LAK + Boltzmann transport with a constant mean free path predicts that Y2MgGe2 (P4/mbm) (r²SCAN geometry) (remark: not checked against measurements) has an orbital MR (B ⊥ I, Bλ = 100 T nm, three-axis average) of 2.4 %, an orbital MR (B ⊥ I, Bλ = 1000 T nm, three-axis average) of 65 %, a three-axis-averaged longitudinal orbital magnetoresistance at Bλ = 100 T·nm of 1.0 % and a three-axis-averaged longitudinal orbital magnetoresistance at Bλ = 1000 T·nm of 18 %.
rev-vdW-DF2 gives BH2F(ads) on Rh(211) (remark: this method missed its lab check; some starts fell apart, so it may be short-lived) an adsorbate binding energy (negative = attractive) of -2.07 eV and an E_f [BH3(g)/HF(g)/H2(g) reference] of -3.50 eV.
r2SCAN meta-GGA gives S at the Σ27(115)[1-10] STGB in fcc Cu (substitutional at a Cu site 2.0 Å from the GB plane, one solute per 1.00 nm²) (remark: this method missed its lab check) a solute segregation energy, referenced to a substitutional site in bulk Cu (negative values favour segregation) of -0.34 eV.
r²SCAN ΔSCF on r²SCAN+rVV10 geometries predicts that an F atom (bonded to C, and to Al of the surface) of intact adsorbed CH3F on a-Al2O3 (7.2 OH/nm²) (adsorbed at an areal density of 0.90/nm²) (remark: not checked against measurements; one small patch, and a learned potential made the glass; the surface is metastable, as it has a lower form) has a F 1s core-electron binding energy shift (ΔCEBE) relative to F bound to C in an isolated CH3F molecule of 0.44 eV, a F 1s BE shift, initial-state part (reference: F bonded to C in gas-phase CH3F) of 1.93 eV and a screening term in ΔE_B(F 1s) relative to C-bound F in CH3F(g) of -1.49 eV.
HSE06 ΔSCF on r²SCAN+rVV10 geometries gives a Hf atom (in C11H24HfN3; bonded to 3 N and 5 C, and to 2 O of the surface) of reacted HfCp(NMe2)3 (split into C9H17HfN2 (on O) and C2H7N (with H from the slab, with no bond to the surface)) on a-HfO2 (6.7 OH/nm²) (adsorbed at an areal density of 0.84/nm²) (remark: its lab check passed, but had no case like this; one small patch, and a learned potential made the glass; its calibration, in a metal, may not carry over; other products may be lower; less sure for a transition metal in a compound) a Hf 4f7/2 core-level binding energy (CLBE, from the surface's pre-adsorption vacuum level, aligned to one measured peak) of 19.93 eV.
LC-ωPBE-D3(BJ)/SMD//B3LYP-D4 gives H3O⁺-assisted hydrolysis of Sn(OH)2F–OSn(OH)3 (a cluster mimicking SnO2) at the Sn–O bond in water (hydrolytic pathway, 1 M etchant, 3 added explicit waters) (remark: this method missed its lab check; the change with temperature is unreliable; the metal has fewer neighbors than in many solids, so may react far more easily than its film; the metal may hold too few waters; ωB97M-V's barriers on metals are below measured ones; forms with a further bridge, which can be much lower, were left out) a log10 of the per-bond transition state theory rate in s⁻¹ at 80 °C in 1 M etchant of 6.3 and a log10 of the per-bond transition state theory rate in s⁻¹ at 160 °C in 1 M etchant of 7.4.
HSE06 hybrid DFT gives theta-CuGa2 (r²SCAN geometry) a G/A (ballistic) across (001) of 0.604 ×10¹⁵ S/m², a G/A (ballistic) across (100) of 0.780 ×10¹⁵ S/m², a G/A (ballistic) across (110) of 0.812 ×10¹⁵ S/m², a G/A (ballistic) across (101) of 0.751 ×10¹⁵ S/m² and a G/A (ballistic) across (111) of 0.803 ×10¹⁵ S/m².
r2SCAN meta-GGA predicts that an In atom (bonded to 6 O; 2.96 Å from the defect) at interstitial H (charge -1; as a hydroxyl; nearest metals Zn at 2.6 Å, In at 2.6 Å, Zn at 3.0 Å, In at 3.0 Å and In at 3.2 Å) in amorphous InGaZnO_x (In/Ga/Zn molar ratio 5/1/3) (remark: such values missed their lab check, which had only other elements; a learned potential made the glass; it may ionize in a larger cell; metals trap two of the electrons, and in HSE06 such forms are almost never as stable as charge +1; includes a lasting rearrangement of the glass) has a C_Q (e²qQ/h) of ¹¹⁵In of 268 MHz and an electric field gradient asymmetry parameter of 0.40.
B2GP-PLYP-D3(BJ)//ωB97X-D3(BJ) gives gaseous TaF4(NHtBu) (name: (tert-butylamido)tetrafluorotantalum) (remark: not checked against measurements; the ion is at best metastable) an adiabatic ionisation energy of 9.15 eV.
HSE06 hybrid DFT predicts that a Rh_Ga center in monoclinic gallium oxide (most favourable atomic arrangement for each defect charge) (remark: not checked against measurements) has a relaxation volume ΔV_rel of the +2 charge state, Fermi energy at the valence band edge of 1.9 Å^3 and a defect relaxation volume in charge state +2 at E_F = E_CBM of 16.7 Å^3.
LAK on r²SCAN geometries gives an O atom (bonded to 2 In, 1 Ga and 1 Zn; 3.16 Å from the defect) at interstitial H (charge -1; as H on metal; nearest metals In at 1.9 Å, Zn at 1.9 Å, Zn at 2.5 Å, In at 3.2 Å and In at 3.3 Å) in amorphous InGaZnO4 generated with a cooling rate of 3 K/ps (remark: such values missed their lab check; a learned potential made the glass; usually not the lowest form at this charge; includes a lasting rearrangement of the glass) a ¹⁷O quadrupolar coupling constant C_Q of 1.79 MHz.
LAK on r²SCAN geometries predicts that an O atom (bonded to 2 In, 1 Ga and 1 Zn; 3.82 Å from the defect) at an O vacancy holding two H (charge 0; as two H on metals; the missing O was bonded to 3 In and 1 Zn; nearest metals In at 2.1 Å, Zn at 2.3 Å, In at 2.5 Å, In at 2.6 Å and Zn at 3.4 Å) in amorphous InGaZnO_x (In/Ga/Zn molar ratio 1/1/2) (remark: such values missed their lab check; a learned potential made the glass; includes a lasting rearrangement of the glass) has a ¹⁷O quadrupolar coupling constant C_Q of -2.99 MHz.
LAK on r²SCAN geometries predicts that Te-doped 3C-SiC (F-43m) with 6.25% of the C sites substituted (3.0×10²¹ cm⁻³) (periodic dopants in the neutral charge state, lattice vectors of the r2SCAN-relaxed undoped host, spin-orbit effects omitted) (remark: not checked against measurements) has a number of free electrons donated by each dopant atom of 2.
HSE06+D3(BJ)//r²SCAN+rVV10 predicts that Si(111), with one F on each top Si atom (remark: an idealized termination; a thin slab's edges, which may be those of its other face) has a valence band maximum relative to the vacuum level of -7.07 eV and a conduction band minimum relative to the vacuum level of -5.48 eV.
HSE06 at r²SCAN's lattice gives the (C_i + B_C) complex in 4H-silicon carbide (4H polytype, charge -1, Cs symmetry, local vibrational mode: the 2nd highest of 3 found about its light atoms) a harm. freq. of 1072 cm-1.
ωB97M-V/SMD//B3LYP-D4 gives Ga–P oxidation by H2O2(aq) in GaP modeled as the GaCl2(H2O)-PH2 cluster (with 3 extra water molecules treated explicitly, 1 mol L⁻¹ etchant, oxidation via a multistep mechanism) (remark: this method missed its lab check; B3LYP-D4 and ωB97M-V disagree, so the saddle may be misplaced; probably too high, as this functional overestimates saddles with a long O-O bond; the metal has fewer neighbors than in many solids, so may react far more easily than its film; the metal may hold too few waters; ωB97M-V's barriers on metals are below measured ones) a maximum Gibbs energy rise from the reactants or any minimum to a later transition state at 25 °C of 109.0 kJ mol⁻¹ and a log10 of the per-bond transition state theory rate in s⁻¹ at 25 °C in 1 M etchant of -6.3.